Simulation summary

Q: What does r2SCAN give for an O atom (bonded to 2 In and 2 Zn; 2.63 Å from the defect) at an O vacancy holding one H (charge -1; as H on metal; the missing O was bonded to 3 In and 1 Zn; nearest metals Zn at 1.6 Å, In at 1.9 Å, In at 2.4 Å, In at 2.4 Å and Ga at 3.5 Å) in amorphous InGaZnO4 (remark: such values missed their lab check; a learned potential made the glass; metals trap two of the electrons, and in HSE06 such forms are almost never as stable as charge +1)?
A: The ¹⁷O quadrupole coupling constant (C_Q) is -2.80 MHz and the quadrupole asymmetry parameter η is 0.78.